First-principles data

crystal & system & functional & remark & q_Ge (IAO, ground state) [e] \\
\hline
GeO2 layer on the (001) surface of germanium & Ge atom (bonded to 1 O at 1.78 Å and 3 Ge at 2.47 to 2.54 Å; 1.5 Å from the defect's centre; 1.2 Å into the Ge from the interface) at an O vacancy (charge 0; 0.1 Å into the amorphous GeO2 from the interface) in a stack & HSE & one small model of the interface & 0.44 \\